Calculated properties

Cu3Ge (space group P63/mmc, No. 194), Ni(Cu), on 1 of 18 sublattice sites by r2SCAN => substitution energy -0.3 eV
Ru2CoAl3 (space group Fmmm), Zn substituting for Al (next to 2 Co and 6 Ru), 1 in 12 by SCAN+rVV10 (remark: doubtful: it includes the strain energy of another functional's geometry) => substitution energy 2.0 eV
Sr2PbO4-type Cd2SnO4, C(O) (5-fold site), on 1 of 16 sublattice sites by LDA (remark: doubtful: it includes the strain energy of another functional's geometry) => substitution energy 8.0 eV
LaRh2GaGe (space group I4mm), Cu substituting for Ga, 1 in 5 by HSE06 => substitution energy 1.6 eV
In4Al2NP5 (space group Pm), Sn substituting for P (site 4 of 5), 1 in 10 by PBEsol (remark: doubtful) => substitution energy 1.9 eV
PdCo3SiGe3 (space group Cm, No. 8), Pt(Pd), on 1 of 4 sublattice sites by r2SCAN => substitution energy -0.2 eV
Hf2NiCu3Al2 (space group P3m1), Zr substituting for Hf (14-fold site), 1 in 8 by PET-MAD-S 1.6 (machine-learned potential) => substitution energy -0.1 eV
C11b Ti2Pd, Si(Ti), on 1 of 18 sublattice sites by r2SCAN => substitution energy -0.4 eV
β-GaTe, P(Te), on 1 of 16 sublattice sites by BEEF-vdW (remark: doubtful: it includes the strain energy of another functional's geometry) => substitution energy 0.9 eV
SrYGa4 (space group I-4m2), Ba substituting for Sr, 1 in 5 by r2SCAN => substitution energy 0.4 eV
Ti3B4 (space group C2/m), S substituting for B (9-fold site), 1 in 20 by PBEsol => substitution energy 0.1 eV
Sc4InSnC2 (space group P-6m2), Ta substituting for Sc (site 1 of 2), 1 in 16 by LDA (remark: doubtful: it includes the strain energy of another functional's geometry) => substitution energy -0.1 eV
fluorite-type AuIn2, Si(Au), on 1 of 8 sublattice sites by PBEsol (remark: doubtful) => substitution energy 1.4 eV
Sr5Ag3 (space group Fmmm, No. 69), La(Sr) (4-fold site), on 1 of 20 sublattice sites by r²SCAN+SOC (remark: doubtful: it includes the strain energy of another functional's geometry) => substitution energy 0.3 eV
MgO2 (space group Pa-3), Br substituting for O, 1 in 32 by r2SCAN => substitution energy 3.8 eV
MgTiF6 (space group R-3, No. 148), Sb(Ti), on 1 of 4 sublattice sites by LDA (remark: doubtful: it includes the strain energy of another functional's geometry) => substitution energy 7.5 eV